Compound  Symmetry  System  Method  Result
ZnMgSSe  P3m1  +3% biaxial strain in (0001), no Poisson relaxation  PET-OMat-S (machine-learned potential)  elastic strain energy 14.86 meV/atom; average in-plane normal stress (+ tensile, − compressive) 3.179 GPa
layered perovskite distrontium titanate  -  (110) in-plane biaxial strain of +1%  PET-OMat-S (machine-learned potential)  elastic strain energy 2.119 meV/atom; average in-plane normal stress (+ tensile, − compressive) 2.390 GPa
AlGa₂PAs₂  I-4m2  (100) in-plane biaxial strain of -2.4%  PET-OMAD-S (machine-learned potential)  elastic strain energy 11.63 meV/atom; average in-plane normal stress (+ tensile, − compressive) -3.594 GPa
α-cristobalite silicon dioxide  P4₃2₁2  [110] axis strained uniaxially by +2%  PBEsol  elastic strain energy 0.909 meV/atom; longitudinal stress in uniaxial tension (+) or compression (−) 1.140 GPa